Computed values

Crystal; Symmetry; Functional; Result
CaRu2O6; Pnma; r2SCAN; distance to the next valence band of its spin 0.05 eV
Zr6PdGa; Pm-3; r2SCAN; net magnetic moment 0.1 μB/atom
SrNiF5; P21/c; r2SCAN+U; "nearest neighbours (Ni–F) 1.78 Å; nearest neighbours (Sr–F) 2.50 Å"
Sr3Rh2Au2Ge4; No. 71; r2SCAN; "width of hyperbolic range 0.00 eV; mean interband ε2 from 800 to 2500 nm 27"